## the gas-phase addition W((CH3)3CN)2(N(CH3)2)2 + H2O → W((CH3)3CNH)((CH3)3CN)(N(CH3)2)2(OH)
ωB97X-D3(BJ) results
W Hirshfeld charge (product): 0.69 e